Simulation summary

Q: What does r2SCAN+rVV10 give for Y-doped polar orthorhombic Hf0.5Zr0.5O2 (Pca2₁) with Y on 6.25% of cation sites and charge-compensating vacancies on 1.56% of O sites ((001) layer strained biaxially by 0%, random alloy modelled by a single Hf15Zr15Y2O63 SQS, no domain walls, long axis as 1 and polarization direction as 3, fluorite taken as the nonpolar reference) (remark: not checked against measurements)?
A: The effective piezoelectric coefficient d33,f of a clamped film along the film normal is -3.77 pm/V.

Q: What does HSE06 hybrid DFT give for one added water molecule (whole or as two hydroxyls) in amorphous In-Zn oxide (In:Zn = 1:1) (at a site beside a void where it rests at charge 0 as two hydroxyls, with O bonded to Zn at 1.98 Å, Zn at 2.08 Å, In at 2.32 Å, and O bonded to Zn at 2.03 Å, Zn at 2.03 Å, In at 2.24 Å) (remark: a learned potential made the glass; not checked against measurements, and a related check on crystals missed; one site in one model; includes a lasting rearrangement of the glass)?
A: The reaction energy for dissociation of the molecule into two hydroxyls is -1.60 eV.

Q: What does r2SCAN on HSE06 geometries give for Zr on Si's site next to a vacancy of O in α-quartz SiO2 [P3221] (charge +1, spin 1/2, about C1 symmetry, nucleus: O with 1 Si at 1.63 Å and 1 Zr at 1.89 Å, 4.57 Å from the atom with the most spin) (remark: this charge is never the stable one)?
A: The CQ(¹⁷O) is -2.51 MHz and the Voronoi spin population of the atom is 0.013 electrons.

Task: estimate the r2SCAN on r2SCAN+rVV10 geometries result for the adsorbed product of the step O-H* + MoF6 → O-MoF5* + HF on (0001)-oriented α-Al2O3 with its surface hydroxylated to 15.3 bridging OH per nm² (coverage 0.73 × 10¹⁴ cm⁻²) (remark: the product may have lower forms).
Answer: change in vacuum level on adsorption (after minus before) 1.43 eV

Task: estimate the transition-state theory on rev-vdW-DF2//r2SCAN+rVV10 result for tricarbonyl(trimethylenemethane)ruthenium adsorbed on a full inhibitor layer of acetic acid (bound by AcOH + OH* → C2H3O2* + H2O; 6.7 per nm²) on a-HfO2 with an OH site density of 6.7 sites/nm² (1.19 nm² supercell) (remark: not checked against measurements; one patch of a glass that a learned potential made; with estimated vibrations).
Answer: log10 of the rate constant for non-dissociative desorption in s⁻¹ at 150 °C 12.1

Q: What does ωB97M-V//ωB97X-D3(BJ) give for the encounter complex for gas-phase conversion of NbF5 and SiH2Cl2 into NbClF4 and SiH2ClF by ligand exchange (singlet state) (remark: not checked against measurements)?
A: The enthalpy at 298 K with respect to the infinitely separated reactants is -25.3 kJ mol⁻¹.

Q: What does RPBE//r2SCAN+rVV10 give for a neutral Al atom on Ga's site in GaAs (111)B (clean, 2x2 reconstruction) (1.66 nm² surface cell) (remark: r2SCAN+rVV10 missed its lab check)?
A: The 6th-to-2nd-layer segregation energy, negative when segregation is favoured is 0.02 eV and the ΔE(6→4), negative when favorable is 0.00 eV.

Q: What does B3LYP-D4/C-PCM with no outer waters give for the [Sc(C4H4O6)(H2O)4]⁺ cation in water (pentagonal bipyramidal, singlet, ligand bound by 1 alcohol OH and 2 carboxyl O, protonated at alcohol O and coordinated alcohol O; ligand, in any protonation state: L-tartrate)?
A: The distance from the most positive H to its bonded O atom is 0.970 Å, the zero-point energy is 499.6 kJ mol⁻¹ and the co-ordination number of the scandium centre is 7.

Q: What does PBE0-D3(BJ)//ωB97X-D3(BJ) give for the gas-phase dissociation PhOMe → OPh + CH3 (parent molecule: anisole) (remark: not checked against measurements)?
A: The bond dissociation energy D_0 is 2.64 eV.

Q: What does DFT (PBEsol) give for antisite disorder in Al3Li [Pm-3m] (long-range order parameter 0.00, where 1 is ordered and 0 random)?
A: The closest Li···Li contact is 2.75 Å, the minimum Li–Al nearest-neighbor distance is 2.74 Å and the closest Al···Al contact is 2.76 Å.

Q: What does PBEsol on r2SCAN geometries give for dissolved Au in TaC [Fm-3m] (rich limits set by the pure elements or spontaneous vacancies, ignoring other compounds) (remark: the same calculation in r2SCAN missed its lab check)?
A: The equilibrium activation energy for diffusion by the C vacancy mechanism, relative to its most stable site (Ta-rich limit) is 3.40 eV and the Q (V_C mechanism, equilibrium, C-rich, from the most stable site) is 3.83 eV.

Q: What does r2SCAN meta-GGA give for Al-doped polar orthorhombic HfO2 (Pca2₁) with Al on 6.25% of cation sites and charge-compensating vacancies on 1.56% of O sites (zero pressure, single Hf30Al2O63 SQS realization, uniform (no nucleation or domain walls) switching via Pbcm with through-plane O displacement past the cations) (remark: not checked against measurements)?
A: The ΔEsw (switching barrier) is 168.6 meV per formula unit, the energy of the switched state referenced to the as-built state, dopants staying on the same sites is 13.7 meV per formula unit and the half the switched polarization along c is 73.9 μC/cm2.

Task: estimate the r2SCAN with semicore states result for an O atom (bonded to 3 In and 1 Zn at 2.01 to 2.31 Å) in a-InGaZnO (In:Ga:Zn = 3:1:2) (quenched sample no. 1, free of defects) (remark: such values missed their lab check; a learned potential made the glass).
Answer: ¹⁷O QCC (C_Q) -2.40 MHz

Q: What does scalar-relativistic MP2 give for the Sn + Pb system (two neutral atoms in free space) (zero of energy at infinitely separated atoms, lowest electronic state obtained) (remark: not checked against measurements; lacks spin-orbit coupling, which matters here)?
A: The E_int at R = 2 Å is 2.427 eV, the E_int at R = 2.2 Å is -0.362 eV and the E_int at R = 2.4 Å is -1.632 eV.

Task: estimate the r2SCAN meta-GGA result for a Zn atom (bonded to 5 O; 3.58 Å from the defect) at interstitial H (charge -1; as a hydroxyl; nearest metals Zn at 2.5 Å, In at 2.6 Å, In at 2.6 Å, Zn at 2.9 Å and Ga at 3.0 Å) in a-InGaZnO (In:Ga:Zn = 2:2:1) (remark: such values missed their lab check; a learned potential made the glass; metals trap two of the electrons, and in HSE06 such forms are almost never as stable as charge +1; includes a lasting rearrangement of the glass; the sign means little, as η is near 1).
Answer: ⁶⁷Zn NMR quadrupolar coupling parameter C_Q -19.6 MHz and η (EFG) 0.93

Q: What does detailed balance with unit sticking on optB88-vdW//rev-vdW-DF2 give for HCN(ads) on CoSi2(111) with Si termination (remark: the same calculation in rev-vdW-DF2 missed its lab check on binding energies)?
A: The common logarithm of the desorption rate coefficient k_des in s⁻¹ at 200 °C is 4.1, the common logarithm of the desorption rate coefficient k_des in s⁻¹ at 300 °C is 6.3 and the common logarithm of the desorption rate coefficient k_des in s⁻¹ at 400 °C is 7.9.

Task: estimate the PBEsol on r2SCAN geometries result for vacancy-mediated migration of gold in hafnium mononitride [Fm-3m, cubic] (N-site species + V_N pair, chemical-potential range cut off by elemental precipitation or spontaneous vacancies, stability against other compounds not imposed) (remark: the same calculation in r2SCAN missed its lab check; diffusion in real samples may be far faster).
Answer: diffusion activation energy at the equilibrium vacancy concentration under Hf-rich conditions 3.37 eV and diffusion activation energy at the equilibrium vacancy concentration under N-rich conditions 5.26 eV

Q: What does RPBE on r2SCAN geometries give for Cr on Cu's site at the coherent twin boundary on (111) in Cu [Fm-3m] (remark: not checked against measurements)?
A: The E_seg at the site nearest the fault plane, negative for binding is 0.003 eV and the minimum segregation energy among sites near the fault, negative if attractive is -0.002 eV.

Task: estimate the harmonic transition-state theory on RPBE//rev-vdW-DF2 result for Al(CH3)3Br* + TiBr3* -> Al(CH3)2Br* + Ti(CH3)Br3* on γ-TiAl(110) with Al termination (remark: the barrier may be too low, as DFT didn't follow the whole path; only an estimate, as no saddle converged).
Answer: log10(k_rev/s⁻¹) at 300 °C, per site at unit coverages 6.1

Q: What does PBEsol on HSE06 geometries give for Re on Ga's site in InGaZnO4 [P2/m] (Ga and Zn ordered in rows, charge +3, spin 1/2, about Cs symmetry, nucleus: Re with 5 O at 1.79 to 2.08 Å, part of the defect and with the most spin)?
A: The Voronoi spin population of the atom is 0.606 electrons.

Task: estimate the r2SCAN+rVV10 result for a •Si≡O_3 centre near the Si(001)/SiO2 interface (model 3) (3.6 Å into the amorphous SiO2 from interface 2, total charge 0, reaction: Si• + NH3 → Si-NH2 + H) (remark: one path at one site in one model; the bonds that change differ from those named; the products have a lower arrangement; not checked against measurements).
Answer: EFS − E(DB⁰) − E(NH3, gas) -0.43 eV

Task: estimate the ωB97M-V//ωB97X-D3(BJ) result for the gas-phase dissociative ionization e⁻ + AlOCl2 → AlCl2 + O⁺ + 2 e⁻ (remark: not checked against measurements; unsure, as CCSD(T) disagrees).
Answer: thermodynamic threshold energy at 0 K 18.43 eV

Q: What does PBEsol at r2SCAN's lattice give for the (Ge_Si + N_i) complex in diamond cubic silicon [Fd-3m, cubic] (Cs-symmetric defect, net charge 0) (remark: further local modes may be missing)?
A: The mean N–Si distance over 3 neighbors of the defect N atom in a 64-site cell with one k-point is 1.757 Å.

Q: What does ωB97M-V//PBE0-D3(BJ) give for the gas-phase reaction YCp2(SiH3) → YCp2 + SiH3 (remark: not checked against measurements)?
A: The DH_298 (bond dissociation enthalpy) is 283.5 kJ mol⁻¹, the reaction Gibbs energy, ΔrG, at T = 298 K and p = 1 bar is 242 kJ mol⁻¹, the reaction Gibbs energy, ΔrG, at T = 500 K and p = 1 bar is 212 kJ mol⁻¹ and the reaction Gibbs energy, ΔrG, at T = 700 K and p = 1 bar is 182 kJ mol⁻¹.